DFT results

Calculations on a (010)-oriented ordered Hf₀.₅Ti₀.₅Ge surface in Amm2 (film thickness 5.8 Å) with DFT (LDA) yield an electron work function of 4.10 eV.
Calculations on a (010)-oriented NiPdGe surface in Amm2 (film thickness 16.6 Å) with DFT-r2SCAN yield an electron work function of 4.68 eV.
With PBE+D3(BJ), we obtain for a sheet of AlVSe2S2 in Pm (2 layers) (remark: doubtful) an electron work function of 5.63 eV.
With DFT-PBE, we obtain for the (010) surface of Pd2Pt4Ge3 in Amm2 (11.5 Å film) an electron work function of 4.79 eV.